Relaxed structures from a DFT study of Mo((CH3)3CN)2Cl2 adsorbed on Mo(110) precovered with 9.1 O per nm²

They can include metastable forms and reference structures, such as a clean host or a free molecule. Learned potentials proposed many of the starting structures, and made any amorphous part.

A slab (C8Cl2H18Mo101N2O16), relaxed in rev-vdW-DF2 with the first 50 atoms held:
147
Lattice="13.6343 0 0 -4.5448 12.8545 0 0 0 27.5" pbc="T T F"
Mo 0 0 6
Mo 2.727 0 6
Mo 5.454 0 6
Mo 8.181 0 6
Mo 10.907 0 6
Mo -0.909 2.571 6
Mo 1.818 2.571 6
Mo 4.545 2.571 6
Mo 7.272 2.571 6
Mo 9.998 2.571 6
Mo -1.818 5.142 6
Mo 0.909 5.142 6
Mo 3.636 5.142 6
Mo 6.363 5.142 6
Mo 9.089 5.142 6
Mo -2.727 7.713 6
Mo 0 7.713 6
Mo 2.727 7.713 6
Mo 5.454 7.713 6
Mo 8.181 7.713 6
Mo -3.636 10.284 6
Mo -0.909 10.284 6
Mo 1.818 10.284 6
Mo 4.545 10.284 6
Mo 7.272 10.284 6
Mo 0.909 1.286 8.226
Mo 3.636 1.286 8.226
Mo 6.363 1.286 8.226
Mo 9.089 1.286 8.226
Mo 11.816 1.286 8.226
Mo 0 3.856 8.226
Mo 2.727 3.856 8.226
Mo 5.454 3.856 8.226
Mo 8.181 3.856 8.226
Mo 10.907 3.856 8.226
Mo -0.909 6.427 8.226
Mo 1.818 6.427 8.226
Mo 4.545 6.427 8.226
Mo 7.272 6.427 8.226
Mo 9.999 6.427 8.226
Mo -1.818 8.998 8.226
Mo 0.909 8.998 8.226
Mo 3.636 8.998 8.226
Mo 6.363 8.998 8.226
Mo 9.089 8.998 8.226
Mo -2.727 11.569 8.226
Mo 0 11.569 8.226
Mo 2.727 11.569 8.226
Mo 5.454 11.569 8.226
Mo 8.181 11.569 8.226
Mo 8.169 0.01 10.447
Mo 1.821 2.567 10.421
Mo 7.262 2.568 10.438
Mo 0.889 5.157 10.447
Mo -2.707 7.712 10.446
Mo -0.911 10.266 10.407
Mo 1.813 10.255 10.433
Mo 9.977 10.307 10.423
Mo -1.811 12.833 10.43
Mo -0.001 0.017 10.477
Mo 10.9 0.019 10.493
Mo 4.543 2.544 10.479
Mo -0.892 2.582 10.479
Mo 10.004 2.592 10.462
Mo -1.794 5.142 10.459
Mo 3.624 5.133 10.504
Mo 6.359 5.155 10.479
Mo 9.088 5.161 10.488
Mo -0.013 7.719 10.45
Mo 2.703 7.71 10.481
Mo 5.44 7.719 10.463
Mo 8.198 7.735 10.462
Mo 4.532 10.281 10.469
Mo 7.242 10.314 10.496
Mo 0.905 12.828 10.486
Mo -1.878 9.02 12.545
Mo 8.156 3.899 12.649
Mo 1.804 6.427 12.639
Mo 9.966 6.425 12.648
Mo 6.299 9.046 12.639
Mo -2.662 11.512 12.568
Mo 2.71 11.495 12.58
Mo -0.004 11.604 12.643
Mo 0.965 1.218 12.652
Mo 3.644 1.335 12.662
Mo 6.466 1.304 12.695
Mo 11.776 1.281 12.721
Mo 9.087 1.466 12.68
Mo 5.529 3.749 12.687
Mo 0.036 3.784 12.663
Mo 2.68 3.879 12.668
Mo 10.887 3.875 12.705
Mo 4.569 6.424 12.662
Mo 0.836 9.05 12.652
Mo 9.085 8.959 12.66
Mo 8.196 11.54 12.748
Mo 5.397 11.735 12.716
Mo -0.947 6.383 12.788
Mo 7.189 6.549 12.769
Mo 3.573 9.007 12.812
O 8.061 0.048 13.752
O 5.041 0.334 13.812
O -0.321 2.156 13.848
O 4.057 2.941 13.84
O 9.479 4.81 13.844
O 5.937 5.409 13.847
O 3.138 5.519 13.809
O -0.599 8.092 13.801
O 2.156 8.065 13.848
O 7.757 9.867 13.846
O 4.973 10.009 13.843
O -3.912 12.398 13.831
O 10.464 2.25 13.923
O -1.282 4.755 13.882
O 8.642 7.358 13.866
O 6.85 12.492 13.916
H 4.304 8.013 15.668
H 4.714 6.291 15.946
H 6.776 8.638 16.001
H 3.463 4.479 16.163
H 5.389 2.827 16.295
H 2.24 3.191 16.318
H 7.146 6.903 16.265
H 4.214 1.485 16.357
C 4.416 7.228 16.436
C 6.839 7.839 16.756
C 2.891 3.88 16.881
H 3.438 7.079 16.916
C 4.785 2.201 16.968
H 4.952 9.768 17.395
H 2.253 4.55 17.476
C 5.478 7.662 17.451
H 7.613 8.112 17.487
H 5.462 1.644 17.63
C 3.824 3.073 17.794
C 5.056 8.969 18.145
H 2.381 1.494 18.182
N 5.647 6.655 18.469
N 4.637 3.949 18.604
H 4.094 8.839 18.66
C 3 2.199 18.757
H 5.809 9.273 18.884
Cl 7.769 4.35 19.311
H 3.662 1.628 19.422
H 2.34 2.823 19.374
Mo 5.621 5.161 19.368
Cl 4.665 5.612 21.402
